Simulation summary

SG4 gives Ca on the Ba site in Ba2WInO6 (No. 225) (substitution level 1/8) (remark: doubtful: the average over energy may be far from the value at the Fermi level itself, and can even change the other way) a density of states within about 0.4 eV of the Fermi energy of 0.563 states/eV per atom.
BEEF-vdW gives a neutral Sc-on-Nb antisite defect in ScNbSi (No. 139) (30-atom supercell) a density of states within about 0.4 eV of the Fermi energy of 0.880 states/eV per atom.
PBEsol gives a neutral B vacancy (site 1 of 2) in CaCr2B6 (No. 71) (27-atom supercell) a density of states within about 0.4 eV of the Fermi energy of 0.403 states/eV per atom.
optB88-vdW predicts that a neutral Hf vacancy (site 2 of 2) in Hf2TiNbN4 (No. 119) (32-atom supercell) has a density of states within about 0.4 eV of the Fermi energy of 0.361 states/eV per atom.
rVV10 gives SrPd4Si2 (No. 136) a density of states within about 0.4 eV of the Fermi energy of 0.466 states/eV per atom.
r2SCAN+rVV10 predicts that Zn on the Fe site (next to 2 Fe and 10 Mn) in Mn13Fe3 (No. 38) (substitution level 1/6) has a density of states within about 0.4 eV of the Fermi energy of 0.672 states/eV per atom, a spin polarization near the Fermi level of -52.24 %, a net μ_spin per cell of 111.8 μ_B and a max. atomic spin moment ms of 3.851 μ_B.
r2SCAN gives a neutral N vacancy in In3NAsSb (Cm) (36-atom cell) a density of states within about 0.4 eV of the Fermi energy of 0.165 states/eV per atom.
TM predicts that Sb on the As site (site 2 of 2) in ordered La4As2.5P0.5 (No. 82) (x_Sb = 10%) has a density of states within about 0.4 eV of the Fermi energy of 0.822 states/eV per atom.
rMS-RPBEl predicts that a neutral Rh vacancy in Ag2RhCl6 (No. 148) (36-atom supercell) has a density of states within about 0.4 eV of the Fermi energy of 0.603 states/eV per atom.
MS1 gives Zn substituting for Fe (13-fold site) in Fe5Al8 (I-43m) (1 in 10) a density of states within about 0.4 eV of the Fermi energy of 0.383 states/eV per atom, a spin polarization near the Fermi level of -21.92 %, a net μ_spin per cell of 12.77 μ_B and a max. atomic spin moment ms of 2.094 μ_B.
GFN1-xTB (tight binding) gives a neutral C vacancy (site 1 of 4) in ordered Sn0.5Si3Ge1.5C2 (No. 8) (42-atom supercell) (remark: doubtful: a label or description may not fit the structure that was computed) a density of states within about 0.4 eV of the Fermi energy of 0.187 states/eV per atom.
r2SCAN gives IrRuPtNiSi4 (No. 46) a density of states within about 0.4 eV of the Fermi energy of 0.326 states/eV per atom and an energy relative to the composition-weighted average of Ir2PtNiSi4 and Ru2PtNiSi4 in their Amm2 forms of -9.952 meV per atom.
PBEsol gives Fe substituting for Au in Ni3AuO (Pm-3m) (1 in 7) a density of states within about 0.4 eV of the Fermi energy of 1.088 states/eV per atom, a spin polarization near the Fermi level of -24.62 %, a net μ_spin per cell of 6.705 μ_B and a max. atomic spin moment ms of 3.222 μ_B.
r2SCAN gives Ta on the Nb site in YNb2Al4 (No. 139) (substitution level 1/8) a density of states within about 0.4 eV of the Fermi energy of 0.537 states/eV per atom.
HSE06 gives neutral interstitial In in Au14ZnIn (No. 123) (32-atom supercell) a density of states within about 0.4 eV of the Fermi energy of 0.239 states/eV per atom.
HSE06 predicts that a neutral Mn-on-Ni antisite in Mg2MnNi3 (P63/mmc) (36-atom cell) has a density of states within about 0.4 eV of the Fermi energy of 0.361 states/eV per atom, a spin polarization near the Fermi level of -13.85 %, a net μ_spin per cell of 32.47 μ_B and a max. atomic spin moment ms of 4.024 μ_B.